| Compound | Space group | Functional | Result |
|---|---|---|---|
| Ga4Bi3As (gallium bismuth arsenide) | #215 | r2SCAN+rVV10 | PDOS(EF) of gallium 4s orbitals per eV per atom of Ga 0.004; PDOS(EF) of gallium 4p orbitals per eV per atom of Ga 0.014; PDOS(EF) of bismuth 6s orbitals per eV per atom of Bi 0.00; PDOS(EF) of bismuth 6p orbitals per eV per atom of Bi 0.048; PDOS(EF) of arsenic 4s orbitals per eV per atom of As 0.008; PDOS(EF) of arsenic 4p orbitals per eV per atom of As 0.030 |
| BaCaRhGa | R3m | r2SCAN+rVV10 | PDOS(EF) of barium 5d orbitals per eV per atom of Ba 0.68; PDOS(EF) of calcium 3d orbitals per eV per atom of Ca 0.39; PDOS(EF) of rhodium 4d orbitals per eV per atom of Rh 0.42; PDOS(EF) of gallium 4s orbitals per eV per atom of Ga 0.063; PDOS(EF) of gallium 4p orbitals per eV per atom of Ga 0.65 |